Relaxed structures from a DFT study of Ni on In's site at the P core of the perfect 60° dislocation in InP (F-43m)

They can include metastable forms and reference structures, such as a clean host or a free molecule. Learned potentials proposed many of the starting structures, and made any amorphous part.

The defect in the dipole's cell (In287NiP288, net moment 1 μB), relaxed in r2SCAN:
576
Lattice="19.6787 -20.5315 -0.9592 23.5939 20.5315 0.4259 0 0 16.707" pbc="T T T"
P 23.925 -3.847 -0.062
In 19.04 -2.981 -0.072
In 26.337 -2.99 -0.055
P 16.705 -3.897 0.01
P 21.711 -7.256 0.119
P 29.09 -7.19 0.137
In 24.115 -6.408 0.089
P 31.574 -3.569 0.094
P 21.514 -17.533 0.21
In 23.97 -16.655 0.202
P 24.136 -14.089 0.222
In 26.582 -13.258 0.227
P 26.642 -10.671 0.19
In 21.776 -9.817 0.198
In 29.077 -9.805 0.217
In 16.91 -6.431 0.2
In 31.517 -6.226 0.193
In 16.808 -16.681 0.271
P 16.949 -14.128 0.337
In 19.344 -13.241 0.262
P 19.379 -10.686 0.259
In 14.631 -9.867 0.39
P 14.567 -7.348 0.405
Ni 12.07 -3.183 0.373
In 34.204 -2.893 0.411
P 12.248 -10.716 0.54
P 42.143 -0.466 0.585
In 37.473 0.436 0.618
In 9.898 -6.486 0.684
P 35 -0.415 0.697
P 7.479 -7.268 0.774
P 10.061 -3.969 0.839
P 38.002 2.956 0.772
In 5.372 -2.935 0.927
In 33.449 4.066 0.944
In 35.859 7.302 0.892
P 33.442 6.571 1.005
P 6.079 -0.443 1.124
In 1.322 0.466 1.105
P 31.09 3.183 1.072
In 31.054 10.736 1.114
In 8.614 0.373 1.167
P 9.213 2.896 1.193
In 28.673 7.376 1.18
P 28.651 9.905 1.211
In 11.787 3.628 1.308
P 11.771 6.262 1.262
P 26.324 6.434 1.306
In 14.191 7.205 1.324
P 14.209 9.822 1.258
P 21.488 9.809 1.344
In 16.646 10.669 1.327
In 23.886 10.691 1.31
P 23.957 13.249 1.348
P 16.728 13.254 1.329
In 26.353 14.153 1.3
In 26.45 3.887 1.359
P 19.111 6.381 1.385
In 21.516 7.246 1.371
In 19.176 14.091 1.369
P 19.407 16.654 1.436
P 26.556 16.705 1.394
In 21.868 17.545 1.439
P 14.902 -0.557 1.493
P 16.848 2.938 1.451
P 24.109 2.963 1.471
In 19.255 3.814 1.475
In 17.253 0.384 1.635
P 22.16 -0.463 1.725
P 29.319 -0.42 1.716
In 24.524 0.428 1.713
P 20.267 -3.853 2.037
In 15.334 -3.067 1.993
In 22.65 -2.991 2.001
In 31.421 0.858 2.025
P 27.674 -3.804 2.069
In 30.116 -2.896 2.119
P 25.373 -7.245 2.19
In 20.485 -6.403 2.202
In 27.795 -6.382 2.209
P 13.017 -4.045 2.199
In 20.354 -16.659 2.305
P 20.522 -14.101 2.346
In 22.938 -13.232 2.312
P 22.99 -10.666 2.289
P 30.277 -10.722 2.32
In 25.411 -9.819 2.272
P 18.111 -7.28 2.293
P 32.732 -7.162 2.305
P 17.935 -17.57 2.351
In 15.807 -13.239 2.439
In 18.189 -9.825 2.353
P 15.81 -10.704 2.475
In 13.373 -6.515 2.502
In 35.205 -6.39 2.454
P 35.394 -3.811 2.507
In 11.045 -9.921 2.643
In 37.914 -2.994 2.57
P 11.019 -7.423 2.728
P 38.566 -0.486 2.699
In 41.02 0.432 2.679
In 34.047 0.681 2.827
In 6.298 -6.437 2.873
In 8.808 -3.171 2.899
In 36.95 3.92 2.874
P 6.404 -3.903 2.988
P 34.556 3.162 3.01
P 37.013 6.445 2.966
In 32.256 7.372 3.108
P 2.465 -0.427 3.183
In 4.94 0.463 3.211
P 5.48 2.996 3.246
In 29.914 4.047 3.172
P 32.215 9.881 3.184
P 9.563 -0.729 3.278
In 7.988 3.798 3.278
P 8.103 6.383 3.281
P 29.866 6.555 3.254
In 10.566 7.191 3.339
In 13.006 10.744 3.332
In 27.453 10.73 3.309
P 13.137 2.842 3.406
P 15.453 6.369 3.43
In 25.115 7.281 3.397
P 17.864 9.809 3.421
P 25.075 9.831 3.39
In 20.285 10.665 3.433
P 27.493 13.267 3.373
In 22.786 14.113 3.444
In 13.584 0.262 3.487
P 27.643 3.009 3.453
In 15.555 3.781 3.508
In 22.891 3.837 3.546
P 22.736 6.393 3.462
In 17.876 7.233 3.464
P 20.368 13.231 3.454
P 23.018 16.67 3.52
In 25.441 17.59 3.494
P 20.511 2.96 3.581
P 18.53 -0.459 3.765
P 25.756 -0.473 3.836
In 20.906 0.415 3.777
In 28.074 0.497 3.767
P 16.605 -3.886 4.134
P 23.923 -3.85 4.113
In 18.969 -2.989 4.07
In 26.335 -2.992 4.121
P 21.709 -7.257 4.299
P 29.09 -7.189 4.315
In 24.114 -6.41 4.266
P 31.574 -3.569 4.271
P 21.516 -17.533 4.387
In 16.807 -16.681 4.45
In 23.974 -16.658 4.379
P 24.137 -14.091 4.399
In 26.582 -13.257 4.406
In 19.343 -13.241 4.441
P 19.378 -10.686 4.438
P 26.642 -10.67 4.368
In 21.776 -9.816 4.376
In 29.077 -9.803 4.396
In 16.892 -6.415 4.369
In 31.518 -6.226 4.37
In 12.077 -3.187 4.448
P 11.463 -0.709 4.404
P 16.949 -14.128 4.519
In 14.62 -9.855 4.573
P 14.548 -7.328 4.589
In 34.205 -2.893 4.588
P 12.243 -10.718 4.716
In 9.826 -6.621 4.822
P 42.147 -0.465 4.76
In 37.472 0.436 4.795
P 7.41 -7.336 4.946
P 34.999 -0.415 4.874
P 38.001 2.956 4.95
P 9.801 -4.134 4.972
In 5.382 -2.933 5.099
In 33.448 4.065 5.121
In 35.858 7.3 5.071
P 31.089 3.182 5.248
P 33.44 6.57 5.181
P 6.057 -0.445 5.307
In 8.585 0.397 5.318
In 1.331 0.464 5.276
In 31.016 10.682 5.289
P 9.219 2.909 5.371
P 11.775 6.262 5.438
In 28.658 7.351 5.356
P 14.211 9.828 5.436
P 28.618 9.874 5.387
In 11.799 3.618 5.47
In 26.444 3.875 5.536
P 26.31 6.42 5.483
In 14.191 7.213 5.501
In 21.522 7.251 5.548
P 21.492 9.813 5.52
In 16.648 10.673 5.504
In 23.89 10.693 5.485
P 16.73 13.258 5.506
P 23.96 13.25 5.523
In 19.178 14.093 5.546
In 26.356 14.153 5.475
P 16.858 2.958 5.628
P 24.103 2.955 5.647
P 19.118 6.39 5.561
P 19.409 16.656 5.614
P 26.564 16.702 5.566
In 21.869 17.547 5.617
P 14.933 -0.549 5.669
In 19.265 3.825 5.652
In 17.27 0.409 5.821
P 22.153 -0.465 5.901
P 29.319 -0.421 5.894
In 24.518 0.422 5.889
P 20.233 -3.85 6.183
P 27.673 -3.805 6.246
In 22.625 -2.996 6.162
In 31.42 0.858 6.203
In 15.479 -3.021 6.256
In 30.116 -2.897 6.297
In 25.411 -9.819 6.45
P 25.372 -7.245 6.367
In 20.475 -6.399 6.375
In 27.794 -6.383 6.387
P 17.934 -17.569 6.53
In 20.354 -16.66 6.481
P 20.522 -14.102 6.523
In 22.938 -13.232 6.489
P 22.989 -10.666 6.466
P 30.279 -10.722 6.497
In 18.182 -9.819 6.526
P 18.098 -7.271 6.461
P 32.732 -7.161 6.483
In 15.804 -13.233 6.618
In 35.206 -6.389 6.632
P 13.192 -3.965 6.611
P 15.802 -10.695 6.655
In 13.36 -6.481 6.687
P 35.395 -3.81 6.684
In 37.915 -2.993 6.747
In 11.051 -9.911 6.82
P 11.014 -7.405 6.895
P 38.566 -0.485 6.876
In 41.02 0.432 6.854
In 34.047 0.681 7.005
In 6.292 -6.441 7.052
In 8.791 -3.174 7.088
In 36.949 3.921 7.052
P 37.012 6.446 7.146
P 6.386 -3.906 7.174
P 34.556 3.162 7.188
In 29.914 4.047 7.349
In 32.259 7.373 7.286
P 9.539 -0.73 7.434
P 2.455 -0.429 7.363
In 4.926 0.461 7.392
P 5.481 2.993 7.423
P 29.867 6.555 7.43
P 32.219 9.884 7.359
In 7.99 3.799 7.455
P 8.105 6.384 7.459
In 10.569 7.189 7.514
In 13.006 10.745 7.51
In 27.448 10.726 7.489
In 13.562 0.262 7.627
P 13.139 2.844 7.576
P 27.643 3.008 7.63
P 15.453 6.372 7.606
P 22.736 6.394 7.64
In 17.876 7.235 7.641
In 25.114 7.28 7.576
P 17.866 9.811 7.598
P 25.07 9.83 7.569
In 20.287 10.666 7.61
P 20.37 13.232 7.631
P 27.486 13.264 7.553
In 22.789 14.112 7.62
In 15.555 3.785 7.685
In 22.894 3.839 7.725
P 23.023 16.669 7.695
In 25.448 17.587 7.669
P 20.515 2.967 7.761
P 18.543 -0.456 7.947
In 28.072 0.496 7.943
P 25.754 -0.473 8.013
In 20.914 0.424 7.958
P 23.91 -3.848 8.279
In 19.034 -2.979 8.273
In 26.326 -2.993 8.292
In 24.108 -6.408 8.441
P 16.691 -3.882 8.369
P 31.574 -3.57 8.448
P 26.643 -10.671 8.545
P 21.702 -7.253 8.471
P 29.091 -7.192 8.492
In 31.518 -6.227 8.548
P 21.516 -17.536 8.562
In 16.806 -16.676 8.628
In 23.972 -16.659 8.552
P 24.138 -14.091 8.575
In 26.583 -13.258 8.583
In 19.341 -13.238 8.616
P 19.372 -10.681 8.612
In 21.772 -9.814 8.55
In 29.079 -9.806 8.574
In 16.899 -6.418 8.554
P 11.423 -0.641 8.586
P 16.945 -14.121 8.699
In 14.619 -9.839 8.756
P 14.543 -7.31 8.77
In 12.07 -3.097 8.768
In 34.205 -2.892 8.765
P 12.243 -10.709 8.896
P 42.141 -0.468 8.935
In 9.831 -6.621 9.002
In 37.474 0.438 8.973
P 7.415 -7.333 9.122
P 9.812 -4.133 9.148
P 35.001 -0.414 9.052
P 38 2.959 9.129
In 35.858 7.308 9.249
In 5.372 -2.938 9.285
In 33.449 4.067 9.299
P 31.09 3.184 9.426
P 33.442 6.572 9.359
P 6.045 -0.449 9.487
In 8.577 0.381 9.494
In 1.318 0.464 9.452
P 9.214 2.897 9.546
In 28.661 7.352 9.532
In 31.019 10.684 9.464
In 11.795 3.606 9.641
P 11.774 6.254 9.614
P 14.21 9.826 9.613
P 28.621 9.876 9.564
In 26.446 3.877 9.714
P 19.116 6.389 9.739
P 26.312 6.421 9.661
In 14.189 7.209 9.678
In 21.52 7.25 9.726
P 21.489 9.812 9.698
In 16.647 10.672 9.681
In 23.887 10.692 9.664
P 23.957 13.248 9.702
P 16.73 13.256 9.683
In 19.178 14.092 9.723
In 26.352 14.15 9.655
P 26.557 16.698 9.749
P 14.924 -0.552 9.832
P 16.855 2.956 9.804
P 24.105 2.958 9.826
In 19.262 3.824 9.83
P 19.41 16.654 9.79
In 21.872 17.543 9.793
In 17.262 0.405 9.992
P 22.158 -0.464 10.081
P 29.319 -0.42 10.07
In 24.522 0.425 10.068
In 22.649 -2.992 10.35
P 20.265 -3.849 10.386
P 27.67 -3.804 10.418
In 15.486 -3.012 10.446
In 31.421 0.859 10.378
P 25.37 -7.244 10.54
In 30.113 -2.897 10.471
P 22.989 -10.666 10.639
In 25.41 -9.818 10.624
P 18.101 -7.272 10.645
In 20.48 -6.399 10.555
In 27.793 -6.382 10.561
P 17.937 -17.572 10.702
In 20.355 -16.661 10.655
P 20.523 -14.102 10.696
In 22.939 -13.232 10.663
P 30.278 -10.731 10.676
In 18.183 -9.819 10.706
P 32.731 -7.165 10.66
In 15.8 -13.219 10.797
P 15.797 -10.678 10.841
In 35.204 -6.392 10.809
In 13.362 -6.459 10.877
P 13.202 -3.94 10.88
P 35.394 -3.812 10.861
In 37.915 -2.995 10.923
In 11.053 -9.899 11.003
In 41.021 0.43 11.032
P 11.018 -7.392 11.08
P 38.568 -0.488 11.053
In 6.297 -6.443 11.232
In 34.048 0.684 11.182
In 36.948 3.927 11.23
In 8.806 -3.185 11.274
P 37.01 6.454 11.325
P 6.399 -3.909 11.353
P 34.556 3.166 11.367
P 2.44 -0.43 11.539
In 29.917 4.05 11.527
In 32.262 7.378 11.464
P 32.223 9.889 11.536
P 9.547 -0.739 11.611
In 4.905 0.46 11.562
P 5.473 2.99 11.599
In 7.983 3.792 11.626
P 8.103 6.378 11.636
P 29.871 6.558 11.607
In 10.57 7.176 11.692
P 25.072 9.83 11.746
In 13.005 10.74 11.688
In 27.45 10.726 11.667
P 27.49 13.264 11.73
In 13.574 0.254 11.808
P 13.136 2.835 11.752
P 27.646 3.011 11.807
P 15.45 6.368 11.782
P 22.735 6.394 11.818
In 17.873 7.232 11.818
In 25.114 7.28 11.753
P 17.863 9.809 11.775
In 20.285 10.664 11.788
P 20.368 13.23 11.809
In 22.786 14.111 11.799
P 20.511 2.965 11.939
In 15.55 3.781 11.861
In 22.891 3.839 11.903
P 23.021 16.667 11.876
In 25.446 17.584 11.852
P 18.537 -0.457 12.123
In 20.91 0.422 12.135
In 28.075 0.499 12.121
P 25.758 -0.472 12.19
P 23.926 -3.848 12.464
In 19.035 -2.977 12.46
In 26.338 -2.991 12.473
P 21.71 -7.256 12.647
In 24.114 -6.408 12.618
P 16.692 -3.879 12.558
P 31.573 -3.569 12.623
P 21.514 -17.533 12.74
In 23.971 -16.657 12.729
P 26.641 -10.671 12.72
In 21.776 -9.816 12.726
In 29.077 -9.806 12.747
P 29.089 -7.191 12.667
In 16.898 -6.416 12.735
In 31.517 -6.227 12.723
In 16.808 -16.682 12.799
P 24.136 -14.09 12.751
In 26.582 -13.259 12.758
In 19.345 -13.242 12.79
P 19.379 -10.686 12.786
P 11.426 -0.632 12.761
P 16.951 -14.129 12.864
In 14.614 -9.81 12.944
In 34.204 -2.893 12.94
P 14.532 -7.274 12.974
P 12.243 -10.694 13.08
In 12.103 -3.079 13.066
P 42.143 -0.468 13.116
In 37.473 0.436 13.148
In 9.845 -6.604 13.198
P 35 -0.416 13.227
P 7.427 -7.328 13.301
P 9.826 -4.114 13.349
P 38.002 2.956 13.302
In 35.859 7.321 13.429
In 5.39 -2.947 13.468
In 33.45 4.075 13.478
P 33.444 6.581 13.54
In 8.538 0.365 13.641
In 1.323 0.465 13.636
P 31.092 3.192 13.606
In 31.026 10.689 13.641
P 6.02 -0.45 13.656
P 9.195 2.877 13.72
In 28.664 7.356 13.709
P 28.627 9.879 13.742
In 11.774 3.57 13.814
P 11.77 6.229 13.794
P 26.314 6.423 13.837
P 14.207 9.815 13.791
In 23.888 10.691 13.842
In 26.356 14.15 13.832
In 26.447 3.879 13.89
P 19.112 6.384 13.916
In 14.181 7.196 13.855
In 21.517 7.247 13.904
P 21.488 9.81 13.875
In 16.643 10.665 13.859
P 23.959 13.248 13.88
P 16.727 13.251 13.86
In 19.175 14.089 13.9
P 26.568 16.699 13.929
P 14.908 -0.551 14.028
P 16.846 2.945 13.981
P 24.106 2.959 14.002
In 19.254 3.818 14.009
P 19.406 16.652 13.967
In 21.866 17.544 13.97
P 29.321 -0.417 14.248
In 17.256 0.392 14.172
In 24.522 0.426 14.244
P 22.159 -0.465 14.256
In 22.655 -2.992 14.528
P 20.273 -3.852 14.565
P 27.675 -3.803 14.599
In 15.464 -3.022 14.628
In 30.117 -2.894 14.649
In 31.421 0.865 14.556
P 25.372 -7.243 14.719
In 20.486 -6.403 14.73
In 27.795 -6.381 14.738
In 20.354 -16.659 14.834
In 22.938 -13.231 14.84
P 22.99 -10.666 14.817
P 30.276 -10.728 14.849
In 25.411 -9.818 14.801
P 18.112 -7.28 14.816
P 32.73 -7.165 14.836
P 17.935 -17.571 14.88
P 20.522 -14.101 14.874
In 18.191 -9.825 14.879
In 15.807 -13.239 14.962
P 15.812 -10.703 14.995
In 35.203 -6.392 14.985
P 35.393 -3.812 15.036
In 13.366 -6.388 15.096
In 37.913 -2.995 15.1
In 11.061 -9.871 15.189
P 13.169 -3.858 15.242
P 38.566 -0.487 15.229
In 41.019 0.431 15.209
P 11.033 -7.362 15.277
In 6.292 -6.462 15.41
In 34.047 0.681 15.357
In 36.95 3.921 15.403
P 6.396 -3.934 15.545
In 8.808 -3.227 15.499
P 34.558 3.163 15.541
P 37.014 6.447 15.495
In 32.265 7.393 15.644
P 2.454 -0.428 15.722
In 4.924 0.467 15.75
In 29.917 4.059 15.706
P 32.233 9.906 15.716
P 9.488 -0.755 15.77
P 5.474 2.997 15.778
In 7.984 3.79 15.803
P 8.101 6.376 15.811
P 29.875 6.568 15.785
In 27.451 10.721 15.844
In 10.565 7.181 15.86
In 25.114 7.279 15.93
P 25.072 9.828 15.923
In 13.004 10.741 15.862
P 27.487 13.257 15.909
In 13.556 0.22 16.037
P 13.089 2.784 15.953
P 27.648 3.016 15.985
In 15.529 3.739 16.042
P 15.436 6.336 15.96
P 22.735 6.393 15.994
In 17.861 7.214 15.995
P 17.857 9.795 15.952
In 20.279 10.657 15.964
P 20.366 13.225 15.985
In 22.784 14.109 15.974
P 23.017 16.667 16.05
In 25.441 17.588 16.022
P 20.512 2.963 16.113
In 22.892 3.838 16.078
P 18.54 -0.463 16.298
In 20.911 0.42 16.31
In 28.076 0.503 16.297
P 25.759 -0.47 16.367
P 11.473 -1.227 16.487
